Crystal & System & Method & Remark & Result \\
\hline
reaction IrCp(CO)2* → IrCp(CO)* + CO* on Ir(111) precovered with 3.7 NH per nm² & supercell area of 1.61 nm² & RPBE//rev-vdW-DF2 & an adsorbate's ring lies on the surface, and has nearly left its metal; the layer has a lower arrangement that the search missed; the search may have missed a lower arrangement of the layer & activation barrier from the adsorbed reactant 0.47 eV \\
amorphous indium-gallium oxide (1:5 In:Ga) & In atom (bonded to 6 O; 2.66 Å from the defect) at interstitial H (charge -1; as a hydroxyl; nearest metals Ga at 2.5 Å, In at 2.7 Å, Ga at 2.7 Å, Ga at 2.9 Å and Ga at 2.9 Å) & LAK on r2SCAN geometries & such values missed their lab check, which had only other elements; a learned potential made the glass; metals trap two of the electrons, and in HSE06 such forms are almost never as stable as charge +1 & quadrupole coupling C_Q of ¹¹⁵In -265 MHz \\
the gas-phase dissociation MnCp(CO)2(N2) → MnCp(CO)(N2) + CO & - & ωB97M-V//ωB97X-D3(BJ) & not checked against measurements; the double hybrid and the other functionals disagree; a ground state's spin is unsure & bond dissociation energy at 0 K 1.56 eV \\
Ir_Si defect 0.7 Å beneath the Si/Ti-terminated (210) surface of TiSi & b shortest, a longest axis (b < c < a) & rev-vdW-DF2 & this method missed its lab check on pure metals & substitution energy (Ir taken from solid Ir, Si returned to solid Si) 0.44 eV; segregation energy (from the like site 5.0 Å deep, negative if this site is favored) -0.32 eV \\
zircon-type ZrSiO4 & Au in an interstitial position (Au_i) & DD-RSH-CAM & - & distance from the Au atom to its nearest neighbour, O (charge +4) 1.94 Å; distance from the Au atom to its nearest neighbour, O (charge +3) 1.93 Å; distance from the Au atom to its nearest neighbour, O (charge +2) 2.01 Å; distance from the Au atom to its nearest neighbour, O (charge +1) 2.04 Å \\
one chlorine atom introduced into the amorphous Ti42C17N41 structure & in one cell, at the most stable site, with nearby atoms Ti 2.38, Ti 2.42, N 2.64, Ti 2.98 Å away, without zero-point energy & RPBE on rescaled r2SCAN geometries & not checked against measurements; a learned potential made the glass & solution energy at the most stable site (per atom, from Cl2 gas) -0.88 eV \\
reaction Rh(cod)(Cp)* + O* → Rh(cod)* + cyclo[CH(O)CHCHCHCH]* on Rh(100) & cod: 1,5-cyclooctadiene & harmonic transition-state theory on RPBE//rev-vdW-DF2 & the path may rise further; the barrier may be too low, as DFT didn't follow the whole path; only an estimate, as no saddle converged & log10 of the forward rate constant in s⁻¹ (200 °C, per site at unit coverages) 6.7; log10 of the forward rate constant in s⁻¹ (300 °C, per site at unit coverages) 7.7; log10 of the forward rate constant in s⁻¹ (400 °C, per site at unit coverages) 8.4; log10 of the backward rate constant in s⁻¹ (300 °C, per site at unit coverages) -0.3 \\
the gas-phase dissociation NbCl4(OiPr) → NbCl4 + OiPr & - & r2SCAN-D4//ωB97X-D3(BJ) & not checked against measurements & bond dissociation energy at 0 K 3.43 eV \\
amorphous-phase Ta2O5 & reaction Ta-O + HCl → Ta-Cl + H-O of one molecule with one Ta-O bond, one site picked for a low-lying product, d(Ta–O) = 1.92 Å, ∠Ta–O–Ta = 132°, attacked Ta bound to 5 O, leaving O to 2 Ta & r2SCAN+rVV10 & this method missed its lab check on reaction energies; a learned potential made the glass; other bonds change too; the search is unsure in glasses with a metal; the molecule splits at another bond first; the attacked bond doesn't fully break & reaction energy (from the free gas and the empty glass, negative if favourable) -1.11 eV \\
CH2NCCH adsorbed on Al/Cu-terminated θ-CuAl2(101) & - & r2SCAN+rVV10//rev-vdW-DF2 & the same calculation in rev-vdW-DF2 missed its lab check on binding energies & harmonic free energy of adsorption at 10 Pa (200 °C) -1.56 eV; harmonic free energy of adsorption at 10 Pa (300 °C) -1.27 eV; harmonic free energy of adsorption at 10 Pa (400 °C) -0.98 eV \\
an antiparallel bilayer of CdI2-type ZnBr2 on ZrSe2 in AbC AcB stacking & sites lettered from the bottom, anions in capitals, strained to a common lattice & optB86b-vdW & not checked against measurements; sensitive to the choice of valence shells & interlayer spacing between the facing atomic planes 3.140 Å \\
Sn-doped polar orthorhombic HfO2 (Pca2₁) with Sn on 6.25% of cation sites & (111) film with ε_xx = ε_yy = +2% in the film plane, one Hf30Sn2O64 SQS supercell, homogeneous reversal via space group Pbcm, O atoms traversing the cation planes & r²SCAN & the same calculation in r2SCAN+rVV10 missed its lab check; real films switch at far lower fields & intrinsic coercive field from the path's steepest slope (forward) 17.9 MV/cm; intrinsic coercive field from the path's steepest slope (backward) 18.4 MV/cm \\